{"compound": "La6MgCo2", "space_group": "C2/m", "method": "r²SCAN", "average Bader volume of La [Å3]": 29.9, "average Bader volume of Mg [Å3]": 37.1, "average Bader volume of Co [Å3]": 22.4}
{"compound": "FeSbO2Br", "space_group": "#4", "method": "r2SCAN+U+rVV10", "average Bader volume of Fe [Å3]": 11.0, "average Bader volume of Sb [Å3]": 19.1, "average Bader volume of O [Å3]": 12.8, "average Bader volume of Br [Å3]": 29.9}
{"compound": "K2HgCdF6", "space_group": "P21/c", "method": "r²SCAN", "average Bader volume of K [Å3]": 19.4, "average Bader volume of Hg [Å3]": 18.2, "average Bader volume of Cd [Å3]": 14.2, "average Bader volume of F [Å3]": 16.0}
{"compound": "LiGdPdSn", "space_group": "F-43m", "method": "r²SCAN", "average Bader volume of Li [Å3]": 3.6, "average Bader volume of Gd [Å3]": 18.5, "average Bader volume of Pd [Å3]": 24.6, "average Bader volume of Sn [Å3]": 30.2}
{"compound": "ordered K1.5Na0.5TlBr3", "space_group": "#12", "method": "r2SCAN+rVV10", "average Bader volume of K [Å3]": 21.8, "average Bader volume of Na [Å3]": 10.6, "average Bader volume of Tl [Å3]": 32.7, "average Bader volume of Br [Å3]": 44.2}
{"compound": "ScHf2Co3", "space_group": "P4/mmm", "method": "r²SCAN", "average Bader volume of Sc [Å3]": 10.9, "average Bader volume of Hf [Å3]": 13.9, "average Bader volume of Co [Å3]": 18.7}
{"compound": "Au2PdMg", "space_group": "#123", "method": "r²SCAN", "average Bader volume of Mg [Å3]": 5.5, "average Bader volume of Pd [Å3]": 18.2, "average Bader volume of Au [Å3]": 20.9}
{"compound": "Ti3Rh2Zn", "space_group": "P4/mmm", "method": "r²SCAN", "average Bader volume of Ti [Å3]": 10.2, "average Bader volume of Rh [Å3]": 20.5, "average Bader volume of Zn [Å3]": 17.7}
{"compound": "SnCoY3", "space_group": "#11", "method": "r²SCAN", "average Bader volume of Y [Å3]": 19.6, "average Bader volume of Co [Å3]": 24.9, "average Bader volume of Sn [Å3]": 45.4}
{"compound": "TbNiBC", "space_group": "P4/nmm", "method": "r²SCAN", "average Bader volume of Tb [Å3]": 14.6, "average Bader volume of Ni [Å3]": 11.9, "average Bader volume of B [Å3]": 6.5, "average Bader volume of C [Å3]": 15.5}
{"compound": "CoZr2P", "space_group": "#38", "method": "r²SCAN", "average Bader volume of Zr [Å3]": 14.7, "average Bader volume of Co [Å3]": 17.4, "average Bader volume of P [Å3]": 20.5}
{"compound": "SnIr2LaP", "space_group": "#129", "method": "r²SCAN", "average Bader volume of La [Å3]": 19.5, "average Bader volume of Ir [Å3]": 20.9, "average Bader volume of Sn [Å3]": 19.2, "average Bader volume of P [Å3]": 14.3}
{"compound": "In2Ti4Hf2N", "space_group": "#139", "method": "r²SCAN", "average Bader volume of Hf [Å3]": 18.6, "average Bader volume of Ti [Å3]": 13.1, "average Bader volume of In [Å3]": 27.4, "average Bader volume of N [Å3]": 12.3}
{"compound": "KH3FPO4", "space_group": "#14", "method": "r²SCAN", "average Bader volume of K [Å3]": 19.9, "average Bader volume of H [Å3]": 1.2, "average Bader volume of P [Å3]": 2.9, "average Bader volume of O [Å3]": 18.0, "average Bader volume of F [Å3]": 18.6}
{"compound": "Pd2RhZr", "space_group": "#123", "method": "r²SCAN", "average Bader volume of Zr [Å3]": 12.3, "average Bader volume of Rh [Å3]": 17.2, "average Bader volume of Pd [Å3]": 16.7}
{"compound": "InRuCa4", "space_group": "#15", "method": "r²SCAN", "average Bader volume of Ca [Å3]": 17.6, "average Bader volume of Ru [Å3]": 37.9, "average Bader volume of In [Å3]": 65.3}